DFT results

triclinic OsSrF6 (P-1) by HSE06 => calculated band gap 2.4 eV
As2Te2Se (R-3m) by HSE06 => calculated band gap 0.8 eV; vs measured: As2Te2Se (amorphous): optical gap = 0.89 eV (optical absorption edge)
monoclinic TbKSiS4 (P21) by HSE06 (remark: 4f levels left out) => calculated band gap 3.8 eV
FrTlTe2 (I4/mcm) by r2SCAN+rVV10 => calculated band gap 0.5 eV
trigonal AlPtBiO6 (P-31c) by HSE06 => calculated band gap 0.6 eV
Cs4NaCe3Te8 (R-3m) by HSE06 => calculated band gap 0.0 eV
trigonal Fe2NaRbI8 (P-3) by r2SCAN+U+rVV10 => calculated band gap 1.6 eV
tetragonal ThSiTe (I4/mmm) by HSE06 => calculated band gap 0.0 eV